Q: What does r2SCAN+rVV10 give for Y3GaO6 (Cmc21)?
A: The DFT (r2SCAN+rVV10) work of adhesion to the silver (111) surface is 0.79 J/m^2.

Task: estimate the r2SCAN+rVV10 result for distorted perovskite HfSrS₃.
Answer: DFT (r2SCAN+rVV10) work of adhesion to the silver (111) surface 0.78 J/m^2, interface energy with Ag(111) (r2SCAN+rVV10) 1.22 J/m^2 and wetting ratio Wad/2γ with Ag(111) (r²SCAN+rVV10) 0.33

Q: What does r2SCAN+rVV10 give for Mg₂AsN₃ (Cmc2₁, no. 36)?
A: The DFT (r2SCAN+rVV10) work of adhesion to the silver (111) surface is 1.03 J/m^2, the interface energy with Ag(111) (r2SCAN+rVV10) is 1.79 J/m^2 and the wetting ratio Wad/2γ with Ag(111) (r²SCAN+rVV10) is 0.44.

Q: What does r2SCAN+rVV10 give for orthorhombic HfCaO₃?
A: The DFT (r2SCAN+rVV10) work of adhesion to the silver (111) surface is 0.84 J/m^2.